Computed values

r2SCAN meta-GGA run on BaCrS₂ (space group P4/nmm, no. 129) (remark: the magnetic order is undecided) finished: magnetization M = 0.00 μB per atom
r²SCAN+rVV10 run on dialuminum triselenide (space group Cc, no. 9) finished: magnetization M = 0.00 μB per atom
DFT (PBEsol) run on YNiBC (space group P4/nmm, no. 129) finished: magnetization M = 0.00 μB per atom
r2SCAN meta-GGA run on bismuth platinate pyrochlore finished: magnetization M = 0.00 μB per atom
r2SCAN meta-GGA run on MgTeF₆ (space group R3̄, no. 148) finished: magnetization M = 0.00 μB per atom
r2SCAN meta-GGA run on Hf₃C₂Sb (space group P6₃/mmc, no. 194) finished: magnetization M = 0.00 μB per atom
rev-vdW-DF2 run on silicon dibromide dichloride (space group P2₁/c, no. 14) finished: magnetization M = 0.00 μB per atom
r2SCAN meta-GGA run on Tb₄ZnSi₃ (space group Pmm2, no. 25) (remark: 4f moments left out; the magnetic order is undecided) finished: magnetization M = 0.13 μB per atom
HSE06 hybrid DFT run on disodium diselenide (space group P6₃/mmc, no. 194) finished: magnetization M = 0.00 μB per atom
r2SCAN meta-GGA run on ZrTiN (space group Pmmn, no. 59) finished: magnetization M = 0.00 μB per atom